First-principles data

formula & space group & theory & remark & result \\
\hline
SrLaTcN4 & P21 & the RPA on the volume (on PBEsol's orbitals) & - & volume by the RPA 17.14 Å³ per atom \\
SrCaHf2O6 & Pmn21 & r2SCAN & - & formation energy -3.64 eV per atom \\
InGaTe2 & P-3m1 & r2SCAN & - & formation energy -0.44 eV per atom \\
RaNiO3 & P63/mmc & r2SCAN & - & energy to give off O2 3.22 eV per molecule; mass that the first step gives off as O2 4.8 % \\
GdRu5Si3B & P4/nmm & r2SCAN & - & density 8.85 g/cm³; energy above competing phases 119 meV/atom; cohesive energy 6.12 eV/atom; states at Fermi level 0.50 per eV per atom \\
ZrH2Si2O5 & C2 & r²SCAN+rVV10 & - & formation energy -2.34 eV per atom \\
ZrMoP & P-62m & r2SCAN & - & formation energy -1.07 eV per atom \\
Cs2CuAuSe6 & C2 & r2SCAN & - & magnetic moment 0.00 μB per atom \\
LiI7O18 & P3 & r²SCAN+rVV10 & - & density 5.15 g/cm³; cohesive energy 2.82 eV/atom \\
PTeO3F3 & P21/c & r2SCAN & - & electronic permittivity by r2SCAN 2.61 \\
La2MnSiO6 & R-3 & r²SCAN+U & - & largest atomic moment 4.18 μB; magnetisation 0.00 T; lead of parallel spins over the best other order -7 meV per magnetic atom \\
Cs3AuBr2 & Immm & HSE06 & - & calculated band gap 3.77 eV \\
NaMnSbO3 & P-1 & HSE06 & - & band gap by HSE06 3.50 eV \\
Li2ZnGeO4 & Pc & HSE06 & - & calculated least direct gap 5.09 eV; density 4.12 g/cm³; energy above competing phases -36 meV/atom \\
Cs2LiCr3F10 & C2/m & r²SCAN+U & the magnetic order is undecided & magnetic moment 0.19 μB per atom \\
CrVO2 & P2/c & r²SCAN+U & the magnetic order is undecided & largest atomic moment 3.03 μB; magnetisation 0.49 T; lead of parallel spins over the best other order -163 meV per magnetic atom \\